r²SCAN predicts that monoclinic La$_{2}$PdZn (P2$_{1}$/m) has an interband ε2 (3 eV) of 8.3 and an interband ε2 (5 eV) of 4.5.
r²SCAN predicts that orthorhombic HfScSn$_{4}$ (Amm2) has an interband ε2 (0.5 eV) of 63, an interband ε2 (0.75 eV) of 49, an interband ε2 (1 eV) of 46, an interband ε2 (1.25 eV) of 39, an interband ε2 (1.5 eV) of 31 and an interband ε2 (2 eV) of 27.